Simulation summary

r²SCAN run on Mg2HgCdTe4 in P3m1 finished: computed band-gap energy = 0.95 eV
HSE06 run on TiAgGe2 in P4/nmm finished: C33 = 164.4 GPa, C44 = 62.56 GPa, Hill-averaged Poisson ratio = 0.281, isotropic aggregate VP = 5.088 km/s, transverse wave speed cT in a polycrystalline solid = 2.807 km/s, Debye temperature ΘD from the average sound velocity = 366.0 K